Si₀.₅Ge₀.₅(100)-(2×1) with one H on each dimer atom, then H replaced by Cl at 4.9 per nm², recoil ejection of GeCl from the surface, kick along the outward normal to the group GeCl as a whole, which has 2 Ge-Si and 1 Ge-Ge bonds to the surface and whose Ge lies 2.10 Å below the highest atom, 1.22 nm² cell at 0 K, one trajectory after a recoil of 7.221 eV / r2SCAN molecular dynamics / highest force resisting detachment of GeCl from the surface 4.02 eV/Å / height gain of the GeCl at peak restoring force 1.11 Å / polar ejection angle θ of GeCl at the moment of escape 38 ° / tangential translational energy of the GeCl fragment as it breaks free of the surface 0.17 eV / rovibrational kinetic energy of GeCl as it clears the surface 0.12 eV / kinetic energy Ek of the slab as the GeCl comes free of the surface 1.02 eV